Calculated properties

## LiPb2OsO6 (I4/m), 189Os Mössbauer spectrum
r2SCAN results
signed quadrupole coupling constant (QCC) of Os: -3.39 mm/s
electric field gradient Vzz at Os: -4.76 ×10²¹ V/m²
η of the EFG at Os: 0.00